Simulation summary

When NaTl2RhF6 (Fm-3m) is calculated with r²SCAN, the shortest Rh–F distance is 1.99 angstrom, the shortest Na–F distance is 2.25 angstrom and the shortest Tl–F distance is 3.00 angstrom. When tetragonal RhMgAs (P4/nmm) is calculated with r²SCAN, the shortest Rh–As distance is 2.55 angstrom and the shortest Mg–As distance is 2.67 angstrom. We ran r²SCAN on Ac2N2Se (C2/c) and found that its closest N–N contact distance is 1.41 angstrom, its shortest Ac–N distance is 2.38 angstrom and its shortest Ac–Se distance is 3.20 angstrom. When AgAuSb4 (P21/c) is calculated with r2SCAN+rVV10, the shortest Au–Sb distance is 2.77 angstrom and the shortest Ag–Sb distance is 2.79 angstrom.